First-principles data

| crystal | space group | system | method | remark | result | expt. |
|---|---|---|---|---|---|---|
| copper iron tin sulfide (Cu2FeSnS4) | Fmm2, No. 42 | (001) biaxial strain, ε_∥ = +3%, ε_⊥ = 0 | GGA-PBE | - | mean NN distance 2.368 angstrom; shortest Fe–X distance (X in the first shell) 2.334 angstrom; longest Fe–neighbour distance in the first coordination sphere 2.334 angstrom | - |
| cubic HfO2 | Fm-3m, No. 225 | - | GGA-PBE | doubtful | mean NN distance 2.206 angstrom; a-axis length 5.096 angstrom; mean bond length between the Hf site and its 8 nearest neighbours 2.206 angstrom | a = 5.11 Å (cubic) |